DFT results

Task: estimate the VASP (PBEsol with hybrid band edges) result for 4H-SiC, doped with 10^20.3 cm⁻³ Al, grown at 2100 °C with anion share 1.
Answer: log10 of the holes per cm³ 17.93, acceptor level 0.354 eV and supersaturation 0.0484 eV

Task: estimate the r2SCAN result for NpO3 (neptunium(VI) oxide) (space group C2/m).
Answer: energy of formation -2.9 eV per atom

Q: What does r2SCAN+rVV10 give for the (111) surface of PbSnTe2 (space group P4/nmm)?
A: The surface energy is 0.3 J/m².

Q: What does r2SCAN give for cubic perovskite strontium hafnium sulfide?
A: The density is 4.94 g/cm³, the energy above competing phases is 148 meV/atom and the cohesive energy is 5.35 eV/atom.

Task: estimate the VASP (PBEsol with hybrid band edges) result for SnSe with Tl impurities at 10^18.8 cm⁻³, grown at 400 °C under conditions corresponding to 1 on a scale from anion-poor (0) to anion-rich (1) (remark: in holes, at the solubility limit).
Answer: log10 of the doping limit per cm³ 20.25

Task: estimate the r2SCAN result for Ca2(PO4)I (space group P2_1/c).
Answer: calculated band gap 4.8 eV

Q: What does HSE06 give for ThNI (thorium nitride iodide) (space group R-3m)?
A: The calculated band gap is 2.8 eV.

Q: What does HSE06 give for Tl2GaAlO4 (space group R3)?
A: The volume is 15 Å³ per atom.